| formula | symmetry | case | experiment | theory | remark | result |
|---|---|---|---|---|---|---|
| ordered Sn0.5Si0.5O2 | No. 173 | - | - | r2SCAN meta-GGA | - | formation enthalpy -2.19 eV per atom |
| ScAgSe2 | No. 10 | - | - | LAK | - | theoretical lowest direct band-gap energy E_dir 1.742 eV |
| α-tantalum hemicarbide | - | shear strain of +1.2% between the [11-20] and [1-100] directions | - | HSE06 hybrid DFT | without LO-TO splitting | maximum zone-center phonon frequency (no LO-TO splitting) 687 cm^-1 |
| Sb2SnSe5 | No. 1 | biaxial ε∥ = -1.6%, (001) plane | - | GW (G₀W₀@HSE06) | - | theoretical lowest direct band-gap energy E_dir 2.615 eV |
| ordered NaBa0.5Sr0.5Sb | No. 115 | - | - | DFT (PBEsol) | - | incompressibility 25 GPa |
| calcium titanate (CaTiO3) | No. 148 | - | CaTiO3 (perovskite, Pnma): formation enthalpy -397 kcal/mol (298 K) | DFT-LDA | doubtful: it includes the strain energy of another functional's geometry | formation enthalpy -3.53 eV per atom |
| BeAgAuSiS4 | No. 82 | - | - | DFT (PBEsol) | - | formation enthalpy -0.50 eV per atom |
| CuAgGa2Se2Te2 | No. 1 | - | - | r2SCAN meta-GGA | - | lowest zone-center optical phonon frequency (negative if imaginary) 43.63 cm^-1 |
| FrYS2 | No. 194 | - | - | r2SCAN meta-GGA | - | cell volume per atom 29.9 Å³ per atom |
| hydrogen (H) | No. 205 | at 2 GPa | - | vdW-DF | - | cell volume per atom 8.6 Å³ per atom |
| VTi3Si2Ge2 | No. 47 | - | - | DFT (PBEsol) | - | cell volume per atom 14.5 Å³ per atom |
| ordered Mo0.75W0.25O3 | No. 75 | - | - | HSE06 hybrid DFT | doubtful: the cell and its end members may not have kept one structure | mixing enthalpy with respect to P4/ncc WO3 and P4/ncc MoO3 4.027 meV/atom |